First-principles data

Calculations on rock-salt BaO in Fm-3m with a thermal average over PBEsol's bands (fitted to HSE06's) yield an electrons' conductivity mass on HSE06's bands of 0.515 mₑ.
Calculations on RbAgO2 in Cmcm with a thermal average over PBEsol's bands (fitted to HSE06's) yield an electrons' conductivity mass on HSE06's bands of 1.637 mₑ.